Calculated properties

Hg-Pt-Ga compound Hg$_2$Pt$_2$Ga (P4/mbm, tetragonal) by DFT-r2SCAN → N(E) within ~0.2 eV of E$_F$ 0.351 states/eV per atom, energy relative to the Immm phase 61.43 meV atom⁻¹
U-Co-Sn compound UCoSn$_5$ (P4/mmm, tetragonal) by PBEsol+SOC (remark: doubtful) → N(E) within ~0.2 eV of E$_F$ 1.427 states/eV per atom, maximum local spin moment 0.002 μB